formula; symmetry; system; theory; remark; result
cubic AlIr; Pm-3m; free-standing (110) nanofilm (thickness 0.64 nm), 3 atomic layers, with 7.9 Cl atoms/nm² adsorbed in an ordered layer on the top face, 300 K, current along [001]; PBEsol on rescaled r2SCAN geometries; "not checked against measurements; the adsorbed atoms are so close that they probably repel and overlap"; "ballistic conductance per width G/W at -0.2 eV relative to the Fermi level 7.93 G₀/nm; ballistic conductance per width G/W at -0.1 eV relative to the Fermi level 7.84 G₀/nm; ballistic conductance per width G/W at +0.1 eV relative to the Fermi level 6.51 G₀/nm; ballistic conductance per width G/W at +0.2 eV relative to the Fermi level 6.24 G₀/nm"
Ru(CH3CH(CH2)CH3)Cl3* → Ru(CH3C(CH2)CH3)Cl3* + H* on the Al-terminated RuAl(100) surface; -; -; optB88-vdW//rev-vdW-DF2; this method puts whole depositions too far uphill; reaction energy E_rxn, non-interacting separate adsorbates -0.08 eV
pristine W(110); -; "reaction [C2H3O2]* + Ta(NMe2)5 → NMe2* + [C2H3O2]Ta(NMe2)4* (Ta(NMe2)5 = pentakis(dimethylamido)tantalum) at a full inhibitor layer of acetic acid (bound by AcOH → C2H3O2* + ½ H2; 7.4 per nm²), 1.48 nm² cell"; rev-vdW-DF2//r2SCAN+rVV10; "not checked against measurements; a surface atom is drawn up, over an unknown barrier; from a constrained structure, not a true saddle"; "ΔETS (vs. separated reactants) 7.58 eV; surface reaction barrier starting from the adsorbed state 8.12 eV"
Ge-Si bond breaking by HF(aq) in SiGe modeled as a GeH(GeH3)(SiH3)-SiH3 cluster; -; 3 further explicit waters, etchant at 1 mol/L, direct path with no adduct; r2SCAN-D4/SMD//B3LYP-D4; "this method missed its lab check; ωB97M-V's barriers for Ge and SiGe are far above those from measured etch rates"; "largest free energy barrier at 25 °C measured from the reactants or any preceding minimum 175.3 kJ/mol; log10 k (Eyring, per bond, k in s⁻¹, 25 °C, 1 M etchant) -17.9"